Simulation summary

ZrRhAlO5 (P63mc, hexagonal) by DFT-r2SCAN → ρ_calc 5.90 g/cm^3, decomposition energy ΔEd (compound minus competing phases) 187 meV per atom, cohesive energy per atom 6.16 eV/atom
HgTeS3 (R3c) by DFT-r2SCAN → ρ_calc 4.98 g/cm^3, decomposition energy ΔEd (compound minus competing phases) 102 meV per atom, cohesive energy per atom 2.31 eV/atom
Sr13La6O19 (R-3) by DFT-r2SCAN → cell volume per atom 17.1 A^3/atom
LiTi2Co2Rh4InSn2 (I4/mmm) by DFT-PBEsol → formation energy -0.54 eV/atom
YSr2SbO6 (P21/c, monoclinic) by diffusion Monte Carlo on cohesion (with LDA's fixed nodes) → diffusion Monte Carlo cohesive energy 5.77 eV/atom
RuRhBiO6 (P2/c, monoclinic) by r²SCAN+rVV10 → ρ_calc 8.15 g/cm^3, decomposition energy ΔEd (compound minus competing phases) 39 meV per atom, cohesive energy per atom 4.71 eV/atom, density of states at the Fermi energy 0.26 per eV per atom
SnMn3C (Pm-3m, cubic) by DFT-r2SCAN → shear modulus 62 GPa, Young's modulus 152 GPa
Ba2HgAs2 (Cmc21) by HSE06 with spin-orbit coupling → Eg,dir − Eg (HSE06+SOC) 0.00 eV, SOC-induced band gap narrowing (HSE06) 0.04 eV
GaSiO2 (P1) by DFT-r2SCAN → cell volume per atom 15.1 A^3/atom
AlMn2Ti4C5 (P63/mmc, hexagonal) by DFT-r2SCAN → shear modulus 153 GPa, Young's modulus 369 GPa
Au7Fe2Nb (P4/mmm, tetragonal) by DFT-r2SCAN → cell volume per atom 17.4 A^3/atom
AlRu4MnB2 (P-6m2, hexagonal) by DFT-r2SCAN → shear modulus 124 GPa, Young's modulus 314 GPa
AcInTeSe (I-4m2) by rev-vdW-DF2 → total magnetic moment per atom 0.00 μB per atom
Pt4CrV (Pmmn, orthorhombic) by DFT-PBEsol → shear modulus 132 GPa, Young's modulus 339 GPa
ScTiPt2 (C2) by DFT-r2SCAN → formation energy -1.16 eV/atom
Cr3Mn2 (I4/mmm), (001) surface by r²SCAN+rVV10 → work function Φ 3.59 eV